Computed values

LuNaCs<sub>2</sub>At<sub>6</sub> [Fm-3m]; HSE06; calculated electronic band gap 3.43 eV
LiBiCoF6 [P-31c]; r2SCAN+U; total magnetic moment per atom 0.00 μB/atom
V<sub>5</sub>C<sub>2</sub> [C2/c]; r2SCAN; stiffness coefficient c<sub>46</sub> -12.4 GPa
InMn<sub>2</sub>TlBr<sub>8</sub> [C2/m]; r2SCAN+U+rVV10 shifted to the HSE06 gap; static refractive index n(0) 1.97; electronic contribution to the dielectric constant 3.89; optical constant n at 589 nm 2.05; optical birefringence (λ → ∞) 0.081; birefringence (λ = 589 nm) 0.095; Abbe value 16
η-Mo3Fe3N [Fd-3m]; r2SCAN; elastic shear modulus 114 GPa; Young's modulus 294 GPa; Poisson's ratio σ 0.28; crystallographic density D<sub>x</sub> 8.99 g/cc; bulk modulus 227 GPa; universal anisotropy index (5G_V/G<sub>R</sub> + K<sub>V</sub>/K<sub>R</sub> − 6) 0.02
PuAgKTe<sub>3</sub> [Cmcm]; r2SCAN+rVV10; principal EFG component V<sub>zz</sub> at the K site -0.126 ×10²¹ V/m²; K quadrupolar asymmetry parameter η<sub>Q</sub> 0.33; magnitude of e²qQ/h at the K site 0.184 MHz; highest K NQR frequency 0.094 MHz; principal EFG component V<sub>zz</sub> at the Ag site -2.04 ×10²¹ V/m²; Ag quadrupolar asymmetry parameter η<sub>Q</sub> 0.07
ZnNiSc<sub>2</sub> [P4/mmm]; r2SCAN; wavelength of the dip in R(λ) 600 nm; reflectance R(λ<sub>dip</sub>) 34 %
ZrGaSe [I4/mmm]; HSE06; calculated electronic band gap 0.00 eV
ZnPt<sub>2</sub>Ba<sub>6</sub> [P-31m]; r2SCAN; closest Ba–Pt contact distance 3.14 Å; closest Ba–Zn contact distance 3.47 Å
BiSrBaSbO<sub>6</sub> [P-1]; r2SCAN shifted to the HSE06 gap + SOC; photon energy at which the direct absorption coefficient reaches 1 μm⁻¹ 3.50 eV; calculated blueshift of the absorption onset from the bandgap 0.91 eV; photon energy at which the direct absorption coefficient reaches 10 μm⁻¹ 3.67 eV; α at 589 nm (direct transitions only) 0.00 per μm; photovoltaic efficiency limit of a 0.5 μm film from direct optical transitions 1.0 %
MoRb3H7 [Fmm2]; r2SCAN; total magnetic moment per atom 0.00 μB/atom
NiSc<sub>2</sub>Si [Amm2]; r2SCAN; unscreened plasma frequency 3.36 eV; square root of the mean-square Fermi velocity 3.80 ×10⁵ m/s; ρλ 17.4 ×10⁻¹⁶ Ω m²; smallest principal plasma frequency 1.34 eV; Drude plasma energy (maximum over directions) 5.25 eV; ρλ product along the best axis 7.62 ×10⁻¹⁶ Ω m²
CuY<sub>2</sub>N [Cmcm]; r2SCAN; relative change in magnetic moment per unit volumetric strain, (dM/M)/(dV/V) 5.22; bulk modulus 97.6 GPa
Ag2BiMnS4 [Pmn21]; r2SCAN; total magnetic moment per atom 0.50 μB/atom
Pt<sub>2</sub>MgSr<sub>2</sub> [Immm]; r2SCAN; real permittivity ε′ at 633 nm -2.9; imaginary dielectric function ε<sub>2</sub>(633 nm) 9.8
BiLa<sub>3</sub>Cs<sub>4</sub>S<sub>8</sub> [R-3m]; r2SCAN+rVV10 shifted to the HSE06 gap; photon energy at which the direct absorption coefficient reaches 1 μm⁻¹ 3.63 eV; calculated blueshift of the absorption onset from the bandgap 0.53 eV; photon energy at which the direct absorption coefficient reaches 10 μm⁻¹ 3.85 eV; α at 589 nm (direct transitions only) 0.00 per μm; photovoltaic efficiency limit of a 0.5 μm film from direct optical transitions 0.8 %